LAK on r2SCAN geometries gives an O atom (bonded to 1 In, 1 Ga and 2 Zn; 3.21 Å from the defect) at an O vacancy (charge 0; the missing O was bonded to 1 In, 1 Ga and 2 Zn; nearest metals Ga at 1.5 Å, In at 2.0 Å, Zn at 2.1 Å, Zn at 2.8 Å and Zn at 2.9 Å) in non-crystalline In–Ga–Zn oxide with [In]:[Ga]:[Zn] = 5:1:6 (remark: such values missed their lab check; a learned potential made the glass) a quadrupole coupling C_Q of ¹⁷O of -2.87 MHz.
ωB97M-V/SMD//B3LYP-D4 predicts that HF2⁻-induced rupture of the Si–Si bond in the model silicon cluster SiH3-SiH3 in water (3 additional explicit waters, etchant concentration 1 mol/L, associative mechanism, alternative to the lowest-energy path located) (remark: this method missed its lab check) has a Gibbs energy barrier at 25 °C (largest rise from the reactants or any minimum reached first) of 98.6 kJ/mol.
transition-state theory on r2SCAN+rVV10 gives Mo(CO)6 adsorbed on amorphous InGaZnO4 with 6.9 OH/nm² (1.16 nm² supercell, gas pressure 10 Pa) (remark: not checked against measurements; one patch of a glass that a learned potential made; the slab has a lower form) a log10 of the equilibrium fractional coverage by the intact molecule, ignoring reactions (250 °C) of -6.7.
r²SCAN gives 3C-SiC:N (F-43m, 1.56% of Si sites, [N] = 7.6×10²⁰ cm⁻³) (neutral impurities periodically arranged on sites of 3m symmetry, undoped crystal's r2SCAN cell dimensions, no spin-orbit interaction) (remark: not checked against measurements; other states lie between the host-like edges) a calculated gap between the doped cell's filled and empty bands (at the sampled k-points) of 0.637 eV.